Simulation summary

| Compound | Method | Remark | log₁₀(k_−1/s⁻¹), reverse step, per site with θ = 1 for each reacting adsorbate, T = 300 °C | Base-10 logarithm of the reactive sticking coefficient at 300 °C |
|---|---|---|---|---|
| Cl transfer from adsorbed SiCl₃OC(CH₃)(CHC(CH₃)(O)) to the Si-terminated IrSi(011) surface (lattice constants b < a < c) to give SiCl₂OC(CH₃)(CHC(CH₃)(O))* and Cl* | harmonic transition-state theory on r²SCAN+rVV10//rev-vdW-DF2 | the same calculation in rev-vdW-DF2 missed its lab check on barriers | -7.4 | 0.0 |